Mn7Co5O16 (space group C2)
functional: PBE+U
unit cell dimension a: 8.715 Å
b: 8.203 Å
c-axis lattice parameter: 8.374 Å
conventional-cell β: 90.00 °